First-principles data

Q: What does rVV10 give for monoclinic ZrTi2Sn2Se10 (zirconium titanium tin selenide) [C2/m]?
A: The mean density of states in a window of roughly ±0.4 eV centred on E_F is 0.302 states/eV per atom.

Q: What does HSE06 hybrid DFT give for the (100) face of tetragonal Pb3SnSe4 (lead tin selenide) [I4/mmm] (12.1-Å-thick slab)?
A: The IP is 4.44 eV.

Q: What does r2SCAN meta-GGA give for the (001) face of triclinic RuP3 (ruthenium phosphide) [P-1] (18.1-Å-thick slab)?
A: The computed energy gap is 0.00 eV.

Q: What does EV93 give for the (100) face of tetragonal CsCuF3 (cesium copper fluoride) [P4/mbm] (9.7-Å-thick slab)?
A: The mean density of states in a window of roughly ±0.2 eV centred on E_F is 0.180 states/eV per atom, the electron spin polarization in an energy window around E_F is -0.44 % and the largest atomic spin magnetic moment is 0.698 μB.